Computed values

monoclinic Ba2FeCu3Ga10 in Cm, P = 5 GPa by r²SCAN → density of states within about 0.4 eV of the Fermi level 0.343 states/eV per atom
MnFe8Co3Pd4 in P4mm by PBEsol+SOC → density of states within about 0.4 eV of the Fermi level 0.981 states/eV per atom, largest spin moment on one atom 2.898 μB, largest orbital moment on one atom, in size 0.078 μB